PdNi2AgSn2 in Cmmm, +0.8% biaxial strain in the (100) plane by GGA-PBEsol (remark: without LO-TO splitting) -> highest zone-center phonon 241 cm-1
Nb2W2CN3 in Pmm2, orthorhombic by SOGGA -> density of states within about 0.2 eV of the Fermi level 0.289 states/eV per atom
Hf2CN in Pmma, orthorhombic by HSE (remark: doubtful: it includes the strain energy of another functional's geometry) -> formation energy -1.28 eV/atom
gamma-Ge3N4, +1.5% uniaxial deformation along [111] by TASK -> computed band gap 3.04 eV
Ca2Mg2SiGe in Pmc21, orthorhombic, at the lattice parameters of Sr2Mg2SiGe by LDA+U -> computed band gap 0.00 eV
SrCu2O3 in Cmmm, orthorhombic by vdW-DF-C09 -> volume 13.1 Å³/atom
Mg2Sc2Pd in I4/mmm by HISS (remark: without LO-TO splitting) -> highest zone-center phonon 271 cm-1
Au2Ag8InSb in C2/m, monoclinic by GGA-PBEsol -> formation energy -0.04 eV/atom
CdSn3Te4 in P4/mmm by LDA -> lowest optical phonon at the zone centre (negative if imaginary) 23.58 cm⁻¹
Mg4VO5 in I4/m, tetragonal by HSE (remark: not the ground state) -> electron effective mass 0.36 m_e
PdTeO4 in C2/c, monoclinic by r²SCAN (remark: without LO-TO splitting) -> highest zone-center phonon 709 cm-1
InMnGaF6 in P312, trigonal, (0001)-plane biaxial strain: -1.5% by r²SCAN+rVV10 -> largest spin moment on one atom 4.416 μB, energy relative to the unstrained cell 1.949 meV/atom, mean in-plane stress, positive in tension -1.284 GPa
Ti4Bi2Sb5As in Amm2, +2.4% biaxial strain in the (010) plane by PET-OMat-S (machine-learned potential) -> lowest optical phonon at the zone centre (negative if imaginary) 54.85 cm⁻¹
MnP-type WP in Pnma, +2% uniaxial strain along [100] by HSEsol -> density of states within about 0.2 eV of the Fermi level 0.292 states/eV per atom
SrRh2P2 in P3221, trigonal by optB88-vdW (remark: doubtful: the gap is so narrow that the bands may be crossed or inverted) -> computed smallest direct gap 0.279 eV
TiRuRh2 in P4/mmm, tetragonal by LDA (VWN) -> density of states within about 0.2 eV of the Fermi level 1.085 states/eV per atom, mean Fermi velocity 3.916 10⁵ m/s